DFT results

formula  space group  system  functional  remark  result
cubic copper  No. 225  unsupported (111) film with a thickness of 1.24 nm, made, 6-atomic-layer slab, ordered N adsorption on the top side at a coverage of 9 × 10¹⁴ atoms/cm²  PBEsol on rescaled r2SCAN geometries  this method missed its lab check on elements' work functions  average work function of the top and bottom surfaces 5.76 eV
pseudomorphic Mo on Mg(0001)  -  1 monolayer  r2SCAN+rVV10  -  work function Φ 3.81 eV; min. distance, first deposited layer to substrate magnesium atoms 2.86 Å; magnitude of the Hirshfeld spin moment per top-layer atom 2.83 μB; first moment of the top layer's d-projected DOS relative to EF 0.12 eV
an adlayer of CH3C on Si-terminated NbSi2(10-12)  -  1.53 nm² cell  rev-vdW-DF2  the surface itself rearranges; lies above a mixture of thinner and denser layers in rev-vdW-DF2  work function of the adsorbate-covered surface at 5.2 per nm² 3.99 eV; mean atoms-in-molecules (Bader) net charge per adsorbate at 5.2 per square nanometre -1.64 e; work function of the adsorbate-covered surface at 9.1 per nm² 3.62 eV; mean atoms-in-molecules (Bader) net charge per adsorbate at 9.1 per square nanometre -1.53 e
cubic wolfram  No. 229  unsupported (110) film with a thickness of 1.79 nm, made, 8 monolayers  r²SCAN  this method missed its lab check on elements' work functions  work function 4.85 eV